Calculations on orthorhombic Th$_{6}$IrS$_{4}$ [Cmcm, orthorhombic] with DFT-r2SCAN yield a density of 10.21 g/cm³, an energy above competing phases of 61 meV/atom, a cohesive energy of 6.60 eV/atom and a states at Fermi level of 0.62 per eV per atom.
Calculations on kesterite Ag$_{2}$ZnSnS$_{4}$ with r2SCAN+rVV10 yield a density of 4.85 g/cm³, an energy above competing phases of 8 meV/atom and a cohesive energy of 3.46 eV/atom. Measurements on it find a density of 4.822 g/cm³ (pirquitasite, calculated from X-ray cell, X-ray diffraction).
With r2SCAN+rVV10, we obtain for AgCdGa6Te10 [C2] a density of 5.78 g/cm³, an energy above competing phases of 23 meV/atom and a cohesive energy of 3.02 eV/atom.
Calculations on tetragonal Pa$_{2}$Se [P4/nmm, tetragonal] with DFT-r2SCAN yield a density of 12.06 g/cm³, an energy above competing phases of 220 meV/atom, a cohesive energy of 5.78 eV/atom and a states at Fermi level of 1.72 per eV per atom.
Calculations on rhombohedral Al$_{6}$Sb$_{4}$Te$_{3}$ [R3, rhombohedral] with r2SCAN+rVV10 yield a density of 4.38 g/cm³, an energy above competing phases of 15 meV/atom and a cohesive energy of 3.50 eV/atom.
Calculations on As3Te4 [R-3m] with vdW-DF-cx yield a density of 6.58 g/cm³, an energy above competing phases of 45 meV/atom and a states at Fermi level of 0.50 per eV per atom.
With DFT-r2SCAN, we obtain for Cs3Li2ScCl2F6 [P-3m1] a density of 3.59 g/cm³, an energy above competing phases of 20 meV/atom and a cohesive energy of 4.42 eV/atom.
Calculations on hexagonal AgAu$_{3}$Si$_{4}$P$_{4}$ [P6$_{3}$mc, hexagonal] with DFT-r2SCAN yield a density of 6.34 g/cm³, an energy above competing phases of 13 meV/atom and a cohesive energy of 3.98 eV/atom.
Calculations on rhombohedral LaLu$_{3}$Ti$_{4}$O$_{14}$ [R32, rhombohedral] with DFT-PBEsol yield a density of 6.91 g/cm³ and an energy above competing phases of 31 meV/atom.
Calculations on orthorhombic WTe$_{2}$ [Pnma, orthorhombic] with r2SCAN+rVV10 yield a density of 9.22 g/cm³, an energy above competing phases of -72 meV/atom, a cohesive energy of 4.58 eV/atom and a states at Fermi level of 0.13 per eV per atom. When WTe2 (orthorhombic, Pmn21) is measured, the density is 9.43 g/cm³ (298 K).
Calculations on monoclinic MoF$_{3}$ [C2/m, monoclinic] with r2SCAN+rVV10 yield a density of 4.92 g/cm³ and a cohesive energy of 4.70 eV/atom. As measured, MoF3 (hexagonal, R-3c) has a density of 4.64 g/cm³ (298 K).
Calculations on orthorhombic Sr$_{2}$CeO$_{4}$ [Pbam, orthorhombic] with DFT-r2SCAN yield a density of 5.51 g/cm³, an energy above competing phases of -36 meV/atom and a cohesive energy of 6.04 eV/atom.